Within HSE06 hybrid DFT, an In atom (bonded to 5 O at 2.09 to 2.36 Å and 1 H at 2.12 Å; bonded to the added H; 0.4 Å into the amorphous InGaZnO4 from the interface) at an O vacancy with added H (charge +1; 1.0 Å into the amorphous InGaZnO4 from the interface) in a stack of amorphous SiO2 on an amorphous InGaZnO4 substrate (structural model 2) (remark: one small model of the interface; includes a wider rearrangement of the stack) is found to have a net charge on In from ground-state IAO population analysis of 1.19 e.